{"formula": "TaSn3S8", "sg": "P2/m", "xc": "r2SCAN+D3(BJ)", "cell length a [Å]": 6.397, "unit cell dimension b [Å]": 3.604, "unit cell dimension c [Å]": 11.72}
{"formula": "AlGa3Ni3Pd", "sg": "No. 146", "xc": "DFT (r2SCAN)", "cell length a [Å]": 6.593, "unit cell dimension c [Å]": 8.181}
{"formula": "ordered Sr0.75Ca0.25O", "sg": "No. 65", "case": "phosphorus substitutional on oxygen (next to 2 Ca and 4 Sr), 1 in 16", "xc": "hybrid DFT (HSE06)", "cell length a [Å]": 7.295, "unit cell dimension b [Å]": 10.26, "unit cell dimension c [Å]": 3.641, "mean dopant–neighbour distance over the 6 closest atoms [Å]": 2.781, "ΔV_atom/V_atom [%]": 4.490}
{"formula": "Mg10Zn3Ga3", "sg": "P-62m", "case": "Sn substituting for Mg (next to 3 Ga, 2 Mg and 3 Zn), 1 in 20", "xc": "DFT (r2SCAN)", "cell length a [Å]": 7.990, "unit cell dimension c [Å]": 5.696, "mean dopant–neighbour distance over the 8 closest atoms [Å]": 2.879, "ΔV_atom/V_atom [%]": 0.863}
{"formula": "AlCl6Fr2Na", "sg": "No. 225", "case": "lead substitutional on sodium, 1 in 4", "xc": "DFT (r2SCAN)", "cell length a [Å]": 10.52, "mean dopant–neighbour distance over the 6 closest atoms [Å]": 2.944, "ΔV_atom/V_atom [%]": 3.461}
{"formula": "ordered Hf2BiSb0.5As0.5", "sg": "No. 164", "xc": "DFT (r2SCAN)", "cell length a [Å]": 4.027, "unit cell dimension c [Å]": 13.46}
{"formula": "RaSrNiWO6", "sg": "F-43m", "xc": "DFT (r2SCAN)", "remark": "not the ground state", "cell length a [Å]": 8.048}
{"formula": "RuSn2", "sg": "No. 140", "case": "platinum substitutional on ruthenium, 1 in 8", "xc": "DFT (PBEsol)", "cell length a [Å]": 6.384, "unit cell dimension c [Å]": 5.699, "mean dopant–neighbour distance over the 10 closest atoms [Å]": 2.829, "ΔV_atom/V_atom [%]": 0.668}